First-principles data

r²SCAN on r²SCAN+rVV10 geometries run on hydroxylated monoclinic HfO2(001), with 7.6 bridging OH per nm², Mo atom (bonded to 6 F, and to O of the surface) of intact adsorbed MoF6, coverage 0.95 per nm² (remark: at best metastable, as a reacted form is lower) finished: Bader charge of Mo (ground state) = 3.11 e
r²SCAN on r²SCAN+rVV10 geometries run on p(2×1)-O/Mo(110) (0.5 ML, threefold hollow), surface Mo atom (bonded to 2 O and 10 Mo, and to F of the adsorbate; 1.1 Å below the adsorbate-free surface's top heavy atom) beside reacted ClF3 (split into Cl (on Mo) and 3 × F (on Mo)), surface coverage 0.89 nm⁻² (remark: other products may be lower) finished: Bader charge of Mo (ground state) = 0.81 e, Bader charge of Mo (with the core hole, counting its charge) = 0.35 e